Simulation summary

## RbNaH2 (space group P4/mmm)
DFT-PBE results
density: 2.119 g/cm³
mean distance to the nearest neighbour: 2.784 Å
mean distance from Na to its 6 nearest neighbours: 2.787 Å
mean distance from Rb to its 6 nearest neighbours: 2.787 Å